First-principles data

* tetragonal Li₂LaAlSe₄ (I4̄2m, No. 121): r²SCAN formation energy -1.60 eV/atom
* Li5Mn3As4 (P-43m): r²SCAN formation energy -0.67 eV/atom